Computed values

formula, symmetry, case, theory, remark, result
Rb2NiF4, I4/mmm, "neutral Ni vacancy, 28-atom cell", AM05, -, total spin moment per cell 0.000 Bohr magnetons; highest spin moment of any atom 1.093 Bohr magnetons
SrPtTeO6, P312, -, HSE06, -, V/N 14.1 A^3/atom
InAl3AsSb3(0 1 0) surface, "Cm, #8", slab thickness = 8.7 Å, HSE06, -, calculated direct band gap 1.783 eV
Cd3Hg2S5, "Imm2, #44", -, HSE06, -, calculated VBM–CBM gap 1.29 eV
Zr3TiNb2Sn2Pb, "Amm2, #38", -, OFR2, -, calculated VBM–CBM gap 0.00 eV
Rh3AuZn4, "Pmmm, #47", "Li_Zn center (next to 4 Au and 4 Rh), 1-in-16 replacement", r2SCAN, -, electronic DOS in a window of about ±0.4 eV centered on the Fermi energy 0.362 states/eV per atom
ZnGa2Se2S2, "P-42m, #111", -, AM05, -, calculated VBM–CBM gap 1.44 eV
CoPt2Ni, "I4/mmm, #139", -, PBEsol, without LO-TO splitting, highest-frequency Γ mode without LO–TO splitting 242 cm-1
Hf2PbC(11-20) surface, "P63/mmc, #194", slab thickness = 5.0 Å, PBEsol, -, electronic DOS in a window of about ±0.2 eV centered on the Fermi energy 0.722 states/eV per atom
Pb3SnSSe3(0 1 0) surface, "Cm, #8", slab thickness = 6.4 Å, HSE06, -, E_vac − E_VBM 4.75 eV
Sc3Zn9Al2, "C2/m, #12", -, r2SCAN, -, electronic DOS in a window of about ±0.4 eV centered on the Fermi energy 0.411 states/eV per atom
CaZn3Al(1 0 0) surface, "I4mm, #107", slab thickness = 6.2 Å, SOGGA, doubtful: it includes the strain energy of another functional's geometry, E_surf 1.11 J m⁻²
CdI2-type SiS2, P-3m1, "Rh substituting for Si, 1 in 9", LDA, doubtful: it includes the strain energy of another functional's geometry, substitution energy 0.31 eV
Co2PtSi2, P4/mbm, "(100) surface, 9.9 Å film", PBEsol, -, electronic DOS in a window of about ±0.2 eV centered on the Fermi energy 0.698 states/eV per atom; spin polarization near EF 0.18 %; highest spin moment of any atom 0.705 Bohr magnetons
Ti4AuC2As, "P-6m2, #187", "Ag_Au center, 1-in-4 replacement", PBEsol, -, electronic DOS in a window of about ±0.4 eV centered on the Fermi energy 0.629 states/eV per atom
Ca2YZn3, -, "(110) surface slab, thickness ~8 Å, Mg replacing the outermost Ca atoms", HSE06, -, workfunction 3.57 eV